First-principles data

[r2SCAN on r2SCAN+rVV10 geometries] (2×2)-O_hcp/Ru(0001) at θ_O = 0.25, surface Ru atom (bonded to 9 Ru, and to N of the adsorbate; 1.2 Å below the adsorbate-free surface's top heavy atom) beside intact adsorbed benzotriazole, coverage = 0.99/nm2: initial-state Bader charge of Ru (no core hole) = 0.16 e, Bader atomic charge q(Ru) in the core-hole final state, hole charge counted = -0.15 e